Simulation summary

We ran r2SCAN+rVV10 on BCl3 adsorbed on fluorinated rutile GeO2(110) with 5.6 terminal and 5.6 bridging F per nm² (molecular adsorbate, areal density 0.93 nm⁻²) (remark: at best metastable, as a reacted form is lower in r2SCAN+rVV10) and found that its deformation energy of the surface is 0.00 eV, its deformation energy of the adsorbate is 0.00 eV, its interaction energy of the deformed adsorbate and surface is -0.37 eV, its nonlocal dispersion term of the adsorption energy is -0.26 eV, its zero-point energy change on adsorption is 0.01 eV and its highest harmonic wavenumber of the adsorbate is 957 cm-1.

We ran rev-vdW-DF2 on MoO2Br2 adsorbed on Si-terminated tetragonal MoSi2(112) precovered with 6.5 CH3 per nm² (1.24 nm² cell) (remark: the surface itself rearranges; the layer rearranges into a higher form than its reference, and a lower one may exist; it may split as it lands; the layer has a lower arrangement that the search missed; may include a further rebuilding of the surface) and found that its net Bader charge on the adsorbate is -3.31 e, its work function change on adsorption is 0.64 eV and its highest harmonic wavenumber of the adsorbate is 581 cm-1.

We ran r2SCAN+rVV10 on a surface Ir atom (bonded to 9 Ir, and to 2 O of the adsorbate; 0.1 Å above the adsorbate-free surface's top heavy atom) beside the adsorbed product of the step O2 → O* + O* (O2 dissociates at its O-O bond) on Ir(111) (clean surface) (surface coverage 0.98 nm⁻²) (remark: the product may have lower forms) and found that its shortest bond length Ir-Ir is 2.71 Å, its longest bond length Ir-Ir is 2.84 Å and its bond length Ir-O (to the adsorbate) is 2.06 Å.

We ran r2SCAN on r2SCAN+rVV10 geometries on Cl-doped 2H-WS2 (P63/mmc, 6.25% of S sites substituted, 2.3×10²¹ cm⁻³) (bulk vdW solid, neutral dopant array, undoped-host lattice parameters from r2SCAN+rVV10, site point group 3m, SOC off) (remark: not checked against measurements; another form is close in energy, and other methods may prefer it) and found that its Fermi level above the conduction band edge (undoped host with as many electrons in rigid bands) is 0.272 eV and its density of states at the Fermi level (undoped host with as many electrons in rigid bands) is 1.6e+22 per eV per cm³.

When a single Fe atom adsorbed on clean GaN(10-10) is calculated with transition-state theory on rev-vdW-DF2 with r2SCAN+rVV10's prefactor (remark: the same calculation in r2SCAN+rVV10 missed its lab check on barriers; the adatom is metastable, as it's lower once it enters or rearranges the surface), the rate per path of hopping in the second easiest direction (25 °C) is 4.4e-10 s⁻¹, the rate per path of hopping in the second easiest direction (100 °C) is 1.2e-05 s⁻¹, the rate per path of hopping in the second easiest direction (250 °C) is 1.5 s⁻¹ and the rate per path of hopping in the second easiest direction (400 °C) is 950 s⁻¹.

When the P-4m2 phase of Si3Ge with tellurium substituted for 3.12% of its germanium atoms (3.8×10²⁰ dopants per cm³) (atomically ordered alloy, neutral dopants on a regular lattice, r2SCAN cell of the dopant-free crystal, SOC off) is calculated with LAK on r2SCAN geometries (remark: not checked against measurements), the dopant scattering potential for electrons (rms matrix element times cell volume, between states 0.57 Å⁻¹ apart and 0.21 eV from the band edge) is 64 eV Å³.

We ran GGA-PBEsol on the band of the Si-O stretch of OH bonded to Si (mixed with the bend of OH bonded to Si; motion of the slab's own bonds; one mode per cell) at the reacting site before the step Hf-O-H* + Ti(OMe)4 → Hf-O-Ti(OMe)3* + MeOH (earlier: HfCl4 binds at O-H and loses Cl as HCl, then H2O replaces the grafted group's Cl with OH, releasing HCl (three times)) on Q³ α-cristobalite SiO2(101) surface (4.9 SiOH nm⁻²) (slab model with a cell area of 1.6 nm²) and found that its mean length of the stretching bonds is 1.621 Å.

When La on Zr's site next to W on Hf's site in HfZrO4 (Pc) (polar orthorhombic phase, Hf and Zr in alternate (001) planes, charge -2, spin 3/2, about C1 symmetry, nucleus: Zr with 7 O at 2.05 to 2.25 Å, 3.38 Å from the atom with the most spin) is calculated with PBEsol on HSE06 geometries (remark: not checked against measurements), the quadrupole coupling eQVzz/h of ⁹¹Zr is -16.8 MHz.